{"formula": "amorphous indium gallium zinc oxide with an atomic ratio of In:Ga:Zn = 5:1:6", "case": "O atom (neighbours Ga at 1.81 Å (which has 3 O), Zn at 2.01 Å (5 O), Zn at 2.03 Å (4 O), Zn at 2.42 Å (5 O); 2.6 Å from the defect) at an O vacancy (charge +1; the missing O was bonded to 2 In and 1 Ga; nearest metals Ga at 1.6 Å, In at 2.0 Å, Zn at 3.2 Å, Zn at 3.3 Å and In at 3.3 Å)", "xc": "r2SCAN meta-GGA", "remark": "a learned potential made the glass; this form is never the stable one in HSE06", "local s spin magnetization inside the PAW sphere [electrons]": 0.002, "α minus β p-electron population in the atom's PAW sphere [electrons]": 0.057}
{"formula": "alpha-alumina", "sg": "R-3c, No. 167", "case": "defect pair of a N atom occupying an O lattice site and a C atom occupying an O lattice site, defect charge -1, C1 point symmetry", "xc": "HSE06 at r2SCAN's lattice", "C-N bond distance at the defect site [angstrom]": 1.767, "mean N–Al distance (defect N to 2 Al neighbours) [angstrom]": 1.849}
{"formula": "c-silicon", "case": "Y in an interstitial position, charge 0, spin 3/2, about Td symmetry, nucleus: Si with 4 Si at 2.35 Å, 5.97 Å from the atom with the most spin, mean of 12 alike", "xc": "PBEsol on HSE06 geometries", "remark": "the ground state is unsure; probably depends on the cell's size", "∫(ρ↑ − ρ↓) dV over the atom's Voronoi cell [electrons]": 0.011}
{"formula": "bixbyite indium oxide", "case": "Hf atom occupying an In lattice site, In site with C2 symmetry, charge state +1, free-carrier scattering neglected", "xc": "PBEsol (partly with r2SCAN force constants) + T-matrix and Boltzmann transport", "remark": "the same calculation in r2SCAN missed its lab check on dopants that give free carriers; the defect's scattering is probably a little low", "defect concentration at which κ_latt(300 K) is 10% below its defect-free value [cm⁻³]": 2.5e+20}